Computed values

Calculations on Ca2CrN3 (P-1, no. 2) with DFT (r2SCAN) yield a calculated VBM–CBM gap of 1.02 eV.
With r2SCAN+U, we obtain for Mn2FeF6 (C2/m) a D_calc of 4.14 g cm⁻³ and an energy relative to competing phases of 46 meV atom⁻¹.
Calculations on CdNiF4 (P-421m, no. 113) with r2SCAN+U yield a maximum atomic magnetic moment μ_max of 1.76 μ_B, a magnetization of 0.00 T and an energy change from FM to the most stable non-FM ordering of -17.1 meV per magnetic atom.
Calculations on NaMn2F6 (Pc, no. 7) with r2SCAN+U yield a heat of formation of -2.90 eV/atom.